Computed values

With PBE+D3(BJ), we obtain for ordered In$_{0.5}$Ga$_{0.5}$Se$_{0.5}$Te$_{0.5}$ (R3m) (+1.5% biaxial strain in the (0001) plane) an a-axis length of 4.110 angstrom, a c-axis length of 24.55 angstrom, a density ρ of 5.426 g/cc, a mean NN distance of 2.653 angstrom, a minimum first-shell coordination distance d$_{min}$ of Te of 2.811 angstrom and a longest Te–X distance (X = first-shell neighbor) of 2.811 angstrom.
Calculations on an ultrathin sheet of HfSnSe$_{2}$Te$_{2}$ (-0.5% biaxial strain in its plane) with MACE-MPA-0 (machine-learned potential) yield a total energy per atom referenced to zero strain of 0.444 meV per atom and a mean in-plane stress (σ$_{xx}$ + σ$_{yy}$)/2 (negative in compression) of -0.310 N/m.
With PBEsol, we obtain for InGa$_{4}$AlP$_{6}$ (Cm) a ΔH$_{f}$ of -0.4 eV/atom.
With SCAN, we obtain for LaCu$_{2}$Ge$_{2}$ (I4/mmm) (remark: doubtful: it includes the strain energy of another functional's geometry) a ΔH$_{f}$ of -0.6 eV/atom.
With GFN1-xTB (tight binding), we obtain for Pb$_{3}$Se$_{2}$Te (P$\bar{3}$m1) (+1.5% biaxial strain in the (0001) plane, other dimensions held) (remark: without LO-TO splitting) a highest phonon wavenumber at q = 0 (without LO–TO splitting) of 181 1/cm.
With r²SCAN, we obtain for InGa$_{5}$As$_{6}$ (P3m1) (-1% uniaxial strain along [0001]) (remark: without LO-TO splitting) a highest phonon wavenumber at q = 0 (without LO–TO splitting) of 282 1/cm.
Calculations on BaSrZr2O6 (R3m) with PBEsol yield a m$_{e}$* of 0.58 m₀.
Calculations on anatase (TiO$_{2}$) with GW (G0W0@PBE) yield a calculated band gap E$_{g}$ of 3.6 eV. In the lab, it shows a band gap of 3.2 eV (anatase).